First-principles data

MgZr3Ir2NiIn2 (Amm2) / DFT-r2SCAN / mass density: 9.759 g/cm³ / mean nearest-neighbour distance: 2.682 Å / lattice parameter a: 3.447 Å / b lattice parameter: 12.95 Å / c lattice constant: 7.402 Å / avg. NN distance at the In site (2 neighbors): 2.561 Å